Calculated properties

tetragonal Ti3WRu2 in P4/mmm, no. 123
functional: DFT (PBEsol)
bulk modulus: 225 GPa

InTeS2 in R-3m, (11-20) surface, 13.2 Å film
functional: r2SCAN+D3(BJ)
DOS within ~0.2 eV of EF: 0.246 states/eV per atom